compound & system & theory & remark & binding energy E$_{b}$ of the germanium 3d5/2 level with respect to the vacuum level of the surface without adsorbates (calibrated to one measured line) [eV] & binding energy offset of the germanium 3d5/2 photoemission peak from the substrate's own peak [eV] & initial-state contribution to the Ge 3d5/2 core-level shift relative to the substrate peak [eV] & Ge 3d5/2 final-state shift vs. the substrate line [eV] \\
\hline
Si0.5Ge0.5(100)-(2×1), with one H on each dimer atom & surface Ge atom (bonded to 2 H and 2 Ge; 0.1 Å above the adsorbate-free surface's top heavy atom) beside reacted H2O2 (split into 2 × OH (on Si)), coverage 0.82 per nm² & r2SCAN ΔSCF on r2SCAN+rVV10 geometries & one random arrangement of the alloy; a 3p hole stands in for the 3d one; other products may be lower & 34.24 & 0.60 & 0.22 & 0.38 \\
bare Ge(100) slab with p(2×2) dimer buckling & surface Ge atom (bonded to H and 3 Ge; 0.5 Å below the adsorbate-free surface's top heavy atom) beside reacted AsH3 (split into AsH2 (on Ge) and H (on Ge)), 0.78 nm⁻² coverage & r2SCAN ΔSCF on r2SCAN+rVV10 geometries & its lab check passed, but had no case like this; a 3p hole stands in for the 3d one; other products may be lower & 33.99 & 0.19 & 0.09 & 0.10 \\